the orthorhombic PtSi (100) surface (8.4 Å thick film) was studied in DFT-LDA (remark: doubtful: it includes the strain energy of another functional's geometry), where its surface energy equals 1.88 J/m2.